{"compound": "rhombohedral Ba2LaMg9", "space_group": "R-3m, no. 166", "method": "DFT-r2SCAN", "mean Bader basin volume (Ba) [Å³]": 33.0, "mean Bader basin volume (La) [Å³]": 32.9, "mean Bader basin volume (Mg) [Å³]": 29.1}
{"compound": "orthorhombic Ag3Au13", "space_group": "Amm2, no. 38", "method": "DFT-r2SCAN", "mean Bader basin volume (Ag) [Å³]": 15.3, "mean Bader basin volume (Au) [Å³]": 18.0}
{"compound": "CaPd5Si", "space_group": "P4/mmm", "method": "DFT-r2SCAN", "mean Bader basin volume (Ca) [Å³]": 11.4, "mean Bader basin volume (Pd) [Å³]": 18.5, "mean Bader basin volume (Si) [Å³]": 10.0}
{"compound": "triclinic F5Mn6O7", "space_group": "P1, no. 1", "method": "r2SCAN+U", "mean Bader basin volume (Mn) [Å³]": 7.8, "mean Bader basin volume (O) [Å³]": 12.2, "mean Bader basin volume (F) [Å³]": 11.7}
{"compound": "cubic AcBr6Fr2Li", "space_group": "Fm-3m, no. 225", "method": "r2SCAN+rVV10", "mean Bader basin volume (Fr) [Å³]": 45.6, "mean Bader basin volume (Li) [Å³]": 3.8, "mean Bader basin volume (Ac) [Å³]": 24.5, "mean Bader basin volume (Br) [Å³]": 41.6}
{"compound": "Tl3Y2ScTe6", "space_group": "C2/m", "method": "r2SCAN+rVV10", "mean Bader basin volume (Tl) [Å³]": 31.6, "mean Bader basin volume (Y) [Å³]": 16.5, "mean Bader basin volume (Sc) [Å³]": 12.2, "mean Bader basin volume (Te) [Å³]": 42.9}
{"compound": "Na2ZnPtO4", "space_group": "P2/m", "method": "DFT-r2SCAN", "mean Bader basin volume (Na) [Å³]": 7.6, "mean Bader basin volume (Zn) [Å³]": 9.1, "mean Bader basin volume (Pt) [Å³]": 12.9, "mean Bader basin volume (O) [Å³]": 12.6}
{"compound": "monoclinic Cl5Eu2", "space_group": "C2/c, no. 15", "method": "r2SCAN+rVV10", "mean Bader basin volume (Eu) [Å³]": 17.8, "mean Bader basin volume (Cl) [Å³]": 27.8}
{"compound": "monoclinic Ba6Ga4La2O15", "space_group": "Cc, no. 9", "method": "DFT-r2SCAN", "mean Bader basin volume (Ba) [Å³]": 23.4, "mean Bader basin volume (La) [Å³]": 17.5, "mean Bader basin volume (Ga) [Å³]": 8.6, "mean Bader basin volume (O) [Å³]": 14.8}
{"compound": "IrF3", "space_group": "R-3c", "method": "DFT-r2SCAN", "mean Bader basin volume (Ir) [Å³]": 13.6, "mean Bader basin volume (F) [Å³]": 11.6}
{"compound": "monoclinic BiCa3Na2O6", "space_group": "C2/m, no. 12", "method": "DFT-r2SCAN", "mean Bader basin volume (Na) [Å³]": 8.0, "mean Bader basin volume (Ca) [Å³]": 11.6, "mean Bader basin volume (Bi) [Å³]": 16.4, "mean Bader basin volume (O) [Å³]": 16.0}
{"compound": "Zn4OF6", "space_group": "P63mc", "method": "DFT-r2SCAN", "mean Bader basin volume (Zn) [Å³]": 8.9, "mean Bader basin volume (O) [Å³]": 10.0, "mean Bader basin volume (F) [Å³]": 11.4}